Calculated properties

| crystal | case | functional | remark | common logarithm of the rate constant of the back reaction in s⁻¹ per site, at 300 °C and unit coverages | log10 of the reactive sticking probability at 300 °C, assuming no blocking by the layer |
|---|---|---|---|---|---|
| the reaction H2* → 2 H* on Mo(110) precovered with 1.7 (CH3)3CN per nm² | 1.75 nm² cell | harmonic transition-state theory on r2SCAN+rVV10//rev-vdW-DF2 | the same calculation in rev-vdW-DF2 missed its lab check on clean surfaces' barriers | 2.7 | 0.0 |